AgAu2Al3In (space group Amm2, orthorhombic)
functional: HSEsol
calculated energy gap: 0.00 eV